Computed values

r2SCAN+rVV10 gives the Mo(111)/w-Al0.86Sc0.14N(0001)/Mo(111) capacitor in short circuit (8 cation planes thick, ordered alloy with zigzag chains of the rarer cation, bcc Mo strained to fit the film, abrupt single-domain model, at the interface that the polarization points away from) (remark: not checked against measurements; the electrode is strained by up to 5.8%) a density of atomic contacts across the interface between film-side N and electrode-side Mo of 16.4 per nm², a shortest N(film)–Mo(electrode) distance of 2.01 Å, an avg. contact length, film N to electrode Mo of 2.35 Å, a density of atomic contacts across the interface between film-side Al and electrode-side Mo of 14.8 per nm², a shortest Al(film)–Mo(electrode) distance of 2.66 Å and an avg. contact length, film Al to electrode Mo of 3.01 Å. r2SCAN+rVV10 gives a shorted capacitor of polar (Pca21) Hf0.5Zr0.5O2 (001) between Mo(110) electrodes (8 cation planes thick, ordered alloy, bcc Mo strained to fit the film, abrupt single-domain model, polarization counted from cubic fluorite, with 1/2 O removed and 1/2 N added for each outermost cation at its top interface, polarized toward the top interface, at the interface that the polarization points toward) (remark: not checked against measurements) a density of atomic contacts across the interface between film-side N and electrode-side Mo of 11.4 per nm², a shortest N(film)–Mo(electrode) distance of 2.10 Å, an avg. contact length, film N to electrode Mo of 2.17 Å, a density of atomic contacts across the interface between film-side O and electrode-side Mo of 5.0 per nm², a shortest O(film)–Mo(electrode) distance of 2.16 Å and an avg. contact length, film O to electrode Mo of 2.19 Å. r2SCAN+rVV10 gives the Mo(110)/w-Al0.67Sc0.33N(0001)/Mo(110) capacitor in short circuit (8 cation planes thick, ordered alloy with zigzag chains of the rarer cation, bcc Mo strained to fit the film, abrupt single-domain model, with 2/3 N added for each outermost cation at its top interface, polarized away from the top interface, at the interface that the polarization points away from) (remark: not checked against measurements; an electrode reconstructed) a density of atomic contacts across the interface between film-side N and electrode-side Mo of 47.0 per nm², a shortest N(film)–Mo(electrode) distance of 1.93 Å, an avg. contact length, film N to electrode Mo of 2.13 Å, a density of atomic contacts across the interface between film-side Al and electrode-side Mo of 8.4 per nm², a shortest Al(film)–Mo(electrode) distance of 2.72 Å and an avg. contact length, film Al to electrode Mo of 2.98 Å. r2SCAN+rVV10 predicts that the MoN(0001)/w-AlN(0001)/MoN(0001) junction in short circuit with Mo termination of both electrodes (8 cation planes thick, NiAs-type MoN strained to fit the film, abrupt single-domain model, at the interface that the polarization points away from) (remark: not checked against measurements) has a density of atomic contacts across the interface between film-side N and electrode-side Mo of 20.6 per nm², a shortest N(film)–Mo(electrode) distance of 2.19 Å, an avg. contact length, film N to electrode Mo of 2.35 Å, a density of atomic contacts across the interface between film-side Al and electrode-side Mo of 20.6 per nm², a shortest Al(film)–Mo(electrode) distance of 2.73 Å and an avg. contact length, film Al to electrode Mo of 2.97 Å.